First-principles data

1. clean Mo(110), Si atom (in SiH; bonded to H, and to 4 Mo of the surface) of the adsorbed product of the step SiH2* → SiH* + H* (earlier: SiH4 dissociates at its bond to H, then the fragment gives H to the face), adsorbate coverage of 0.89 per nm²: r2SCAN ΔSCF on r2SCAN+rVV10 geometries (remark: not checked against measurements; the product may have lower forms) silicon 2p3/2 core-electron binding energy shift (ΔCEBE) from Si bonded to 4 H in gaseous SiH4, after addition of the work function of the surface without adsorbate -3.91 eV, Si 2p3/2 BE shift due to initial-state effects, relative to Si with bonds to 4 H in SiH4 vapor, with the adsorbate-free surface's WF added 0.22 eV, relaxation contribution to the Si 2p3/2 chemical shift relative to Si bonded to 4 H in the free SiH4 molecule, after addition of the adsorbate-free substrate's work function -4.13 eV
2. amorphous Al2O3 with 7.2 OH/nm², reaction MoO2Br2 → MoO2Br* + Br* at a full inhibitor layer of acetylacetone (enol) (bound by Hacac + OH* → C5H7O2* + H2O; 3.6 per nm²), less one molecule per cell,, 10 Pa gas pressure, 1.11 nm² cell: transition-state theory on r2SCAN+rVV10 (remark: not checked against measurements; from a constrained structure, not a true saddle; one patch of a glass that a learned potential made; the slab has a lower form; with estimated vibrations) log10 of the forward prefactor in s⁻¹ at 400 °C, with the adsorbed state as the initial state 13.2, decadic logarithm of the rate coefficient in s⁻¹ for reaction out of the adsorbed state at 400 °C 4.4
3. the reaction Ni(cyclo[C(CHCH3)CHCHCHCH])* → Ni* + cyclo[C(CHCH3)CHCHCHCH]* on Si-terminated NiSi2(111): harmonic transition-state theory on r2SCAN+rVV10//rev-vdW-DF2 (remark: the same calculation in rev-vdW-DF2 missed its lab check on barriers; a bond is so stretched that an adsorbate may be little more than its pieces) log10 of the rate constant of the forward reaction in s⁻¹ at 200 °C 11.4, log10 of the rate constant of the forward reaction in s⁻¹ at 300 °C 11.6, log10 of the rate constant of the forward reaction in s⁻¹ at 400 °C 11.7
4. SiC (space group F-43m), anti-phase boundary on the (112) plane, after in-plane rigid-body translation from the ideal structure, average of two inequivalent boundaries: r²SCAN normal displacement across the fault (positive for expansion) 0.108 Å